Calculated properties

amorphous SiO2 with 4.1 OH/nm², tricarbonyl(trimethylenemethane)ruthenium adsorbed on a full inhibitor layer of octylphosphonic acid (bound by OctPO3H2 + OH* → PC8H18O3* + H2O; 4.1 per nm²), less one molecule per cell,, surface cell area 1.45 nm² by r2SCAN+rVV10 (remark: not checked against measurements; one patch of a glass that a learned potential made; the reference layer relaxed to a lower form; the slab has a lower form) → molecular ΔE_ads (negative for binding) -0.56 eV
amorphous InGaZnO4 with 6.9 OH/nm², bis(cyclopentadienyl)ruthenium adsorbed, surface cell area 1.16 nm² by r2SCAN+rVV10 (remark: one patch of a glass that a learned potential made; the slab has a lower form) → Δμ per cell on adsorption (positive for positive end outward) 0.20 e Å, zero-point energy correction to the adsorption energy 0.04 eV, ΔS_ads (harmonic, 250 °C, 1 bar) -164 J/(mol K)